Cs2In2Br3F3 (space group R3m), +3.6% biaxial strain in the (0001) plane, other dimensions held by DFT-LDA → reciprocal of the direction-averaged inverse hole effective mass 1.294 mₑ, ΔE vs. the undeformed cell 11.33 meV per atom, mean biaxial stress (tension positive) 1.786 GPa
double perovskite La2CrFeO6 (space group R-3), +1.5% uniaxial strain along [1-100] by DFT (PBEsol) → highest spin magnetic moment among all atomic sites 3.761 μB, ΔE vs. the undeformed cell 0.851 meV per atom, axial stress under uniaxial loading (tensile positive) 3.017 GPa
Cr3Ti3S (space group Cm), +1.6% biaxial strain in the (010) plane by DFT-LDA → a 4.921 angstrom, b 7.527 angstrom, lattice constant c 5.074 angstrom, ρ 5.868 g/cm3, mean nearest-neighbour (NN) spacing 2.291 angstrom, distance from titanium to the closest atom in its first coordination shell 2.379 angstrom
Cd2ZnS3 (space group I-4m2), -1.5% biaxial strain in the (001) plane by DFT (PBE) → lattice strain perpendicular to the (001) planes 1.917 %
TiHfS2Se2, sheet, +0.5% uniaxial strain along a shortest lattice vector by DFT (PBEsol) → ΔE vs. the undeformed cell 0.093 meV per atom, 2D uniaxial stress σ (positive in tension) 0.329 N/m
Sn3SiC4 (space group P-43m) by DFT (PBE) → V/N 14.7 Å^3/atom
BiRuO3 (space group R3c) by rSCAN → theoretical VBM–CBM gap 0.00 eV
sodium metatantalate (space group P4/mbm), at 8 GPa by HSE06@PBE → theoretical VBM–CBM gap 4.29 eV; vs expt.: NaTaO3 (phase not stated) at ambient pressure: band gap 4.0 eV (powder, NiO-loaded photocatalyst)
SnGeSi4 (space group P3m1), +1.5% uniaxial strain along [1-100] by DFT-LDA → V/N 22.1 Å^3/atom
Cd3HgS3Te (space group Cm) by Stillinger-Weber (force field) → V/N 26.9 Å^3/atom
ZrSi3Ge4 (space group P3m1) by DFT (PBE) → ρ 4.091 g/cm3, mean nearest-neighbour (NN) spacing 2.451 angstrom, a 3.987 angstrom, lattice constant c 13.74 angstrom, average nearest-neighbor distance at the 4-coordinate Zr site 2.660 angstrom
NiCoFe2B4 (space group Pm) by PET-OMat-S (machine-learned potential) (remark: without LO-TO splitting) → maximum zone-center phonon frequency (no LO-TO splitting) 751 1/cm